formula  space group  method  result
Zr2NbS6  C2/m  r2SCAN+rVV10  shortest Nb–S bond length 2.48 Å; shortest Zr–S bond length 2.54 Å
Na2PbP4O12  P4/nbm  r2SCAN  shortest P–O bond length 1.49 Å; shortest Na–O bond length 2.32 Å; shortest Pb–O bond length 2.62 Å
FeThCl6  C2/c  r2SCAN+U+rVV10  shortest Fe–Cl bond length 2.49 Å; shortest Th–Cl bond length 2.68 Å
Ca2MnGaS5  Cmc2_1  r2SCAN  shortest Ga–S bond length 2.22 Å; shortest Mn–S bond length 2.43 Å; shortest Ca–S bond length 2.74 Å
Hf4AlAs  I422  r2SCAN  shortest Al–As bond length 2.62 Å; shortest Hf–Al bond length 2.84 Å
Ag3CrSe4  P-43m  r2SCAN+rVV10  shortest Cr–Se bond length 2.38 Å; shortest Ag–Se bond length 2.58 Å
YZrCo2Zn  Imm2  r2SCAN  distance between nearest cobalt atoms 2.25 Å; shortest Co–Zn bond length 2.57 Å; shortest Zr–Co bond length 2.69 Å; shortest Y–Co bond length 2.72 Å
MgHfNiCu  F-43m  r2SCAN  shortest Hf–Ni bond length 2.70 Å; shortest Mg–Cu bond length 2.70 Å; shortest Mg–Ni bond length 2.70 Å
VOBrCl  C2  r2SCAN+U+rVV10  shortest V–O bond length 1.63 Å; shortest V–Cl bond length 2.39 Å; shortest V–Br bond length 2.53 Å
K5Pb2S5  C2/m  r2SCAN+rVV10  shortest Pb–S bond length 2.56 Å; shortest K–S bond length 3.07 Å
FrZnBP2O8  P-1  r2SCAN  shortest B–O bond length 1.46 Å; shortest P–O bond length 1.51 Å; shortest Zn–O bond length 1.92 Å; shortest Fr–O bond length 3.22 Å
Na3Tm2ScS6  C2/m  r2SCAN  shortest Sc–S bond length 2.62 Å; shortest Tm–S bond length 2.69 Å; shortest Na–S bond length 2.86 Å
SrMg2MnN4  Pmn2_1  r2SCAN  shortest Mn–N bond length 1.72 Å; shortest Mg–N bond length 2.07 Å; shortest Sr–N bond length 2.49 Å
Zr5FeBi3  P-62m  r2SCAN  distance between nearest iron atoms 2.65 Å; shortest Zr–Fe bond length 2.68 Å; distance between nearest zirconium atoms 2.91 Å; shortest Zr–Bi bond length 2.98 Å
Sc4Ge2Sb  I-42d  r2SCAN  shortest Sc–Ge bond length 2.70 Å; shortest Sc–Sb bond length 2.90 Å
Y2Mg7  Cmcm  r2SCAN  distance between nearest magnesium atoms 2.92 Å; shortest Y–Mg bond length 3.42 Å
HfIrIn  P-62m  r2SCAN  shortest Ir–In bond length 2.70 Å; shortest Hf–Ir bond length 2.88 Å
Tm5Mg24  I-43m  r2SCAN  distance between nearest magnesium atoms 2.85 Å; shortest Tm–Mg bond length 3.21 Å
Rh3PdB2  Pm  r2SCAN  shortest Rh–B bond length 2.04 Å; shortest Pd–B bond length 2.18 Å
CaAg8Bi3  P3m1  r2SCAN  distance between nearest silver atoms 2.82 Å; shortest Ag–Bi bond length 3.17 Å; shortest Ca–Ag bond length 3.31 Å
Ba3BiTe2O9  P-3m1  r2SCAN  shortest Te–O bond length 2.03 Å; shortest Bi–O bond length 2.30 Å; shortest Ba–O bond length 2.99 Å
Zr4Zn3  I4/mmm  r2SCAN  distance between nearest zinc atoms 2.62 Å; shortest Zr–Zn bond length 2.93 Å
FrMgInF6  Imma  r2SCAN  shortest Mg–F bond length 1.93 Å; shortest In–F bond length 2.06 Å; shortest Fr–F bond length 3.17 Å
CaIn2Sb  I-4m2  r2SCAN+rVV10  shortest Ca–In bond length 3.29 Å; shortest In–Sb bond length 3.29 Å
ordered Rb1.5Li0.5US3  C2/m  r2SCAN+rVV10  shortest U–S bond length 2.71 Å; shortest Li–S bond length 2.82 Å; shortest Rb–S bond length 3.25 Å
Cs6MnTe4  P6_3mc  r2SCAN+rVV10  shortest Mn–Te bond length 2.80 Å; shortest Cs–Te bond length 3.76 Å
NaCu4S4  P-3m1  r2SCAN  distance between nearest sulfur atoms 2.11 Å; shortest Cu–S bond length 2.22 Å; shortest Na–S bond length 2.92 Å
TaFe4Al  F-43m  r2SCAN  distance between nearest iron atoms 2.38 Å; shortest Fe–Al bond length 2.80 Å; shortest Ta–Fe bond length 2.80 Å
CrAm2TaO6  C2/m  r2SCAN+U  shortest Cr–O bond length 1.99 Å; shortest Ta–O bond length 2.00 Å; shortest Am–O bond length 2.49 Å
CuInI3Br  P1  r2SCAN+rVV10  shortest Cu–Br bond length 2.47 Å; shortest In–Br bond length 2.57 Å; shortest Cu–I bond length 2.58 Å
ZrTi2  Cmcm  r2SCAN  shortest Zr–Ti bond length 2.97 Å; distance between nearest titanium atoms 2.99 Å
In4IBrCl2  P2/m  r2SCAN+rVV10  shortest In–Cl bond length 2.96 Å; shortest In–Br bond length 3.07 Å; shortest In–I bond length 3.22 Å